First-principles data

| Formula | Space group | Functional | Result |
|---|---|---|---|
| InCoAgPd | #156 | PET-OMat-S (machine-learned potential) | elastic constant C44 44.08 GPa; isotropic Poisson ratio (VRH) 0.372; longitudinal acoustic velocity (polycrystalline average) 3.821 km s⁻¹; S-wave velocity of the polycrystalline material 1.725 km s⁻¹; elastic-constant Debye temperature TD 226.5 K |
| Sn₂TlCuP₄ | #82 | PET-MAD-S 1.6 (machine-learned potential) | elastic constant C44 46.41 GPa |
| CdEu₃O₄ | #221 | DFT-PBE | elastic constant C44 44.54 GPa; maximum local spin moment 6.537 μB; isotropic Poisson ratio (VRH) 0.281; longitudinal acoustic velocity (polycrystalline average) 4.418 km s⁻¹; S-wave velocity of the polycrystalline material 2.440 km s⁻¹; elastic-constant Debye temperature TD 321.2 K |
| In2Ga3AlP6 | P3m1 | PET-MAD-S 1.6 (machine-learned potential) | elastic constant C44 33.63 GPa |